{"formula": "rhombohedral bismuth", "case": "(11-20) surface plane, t_film = 11.5 Å", "xc": "PET-OMat-S (machine-learned potential)", "surface energy σ [J/m^2]": 0.54, "lab value": "Bi (phase not stated): mean surface energy = 0.55 J/m² (523 K)"}
{"formula": "ordered Ge0.5Si0.5O2", "sg": "P-421m", "case": "(100) surface plane, t_film = 4.4 Å", "xc": "DFT-PBE", "calculated minimum direct band gap [eV]": 3.720}
{"formula": "ZnBaAsF", "sg": "P4/nmm", "xc": "DFT-PBEsol", "ΔHf [eV atom⁻¹]": -1.92}
{"formula": "Sc4InAl2N7", "sg": "Cm", "xc": "DFT-PBE", "average bond length from Al to its 6 closest atoms [angstrom]": 2.137}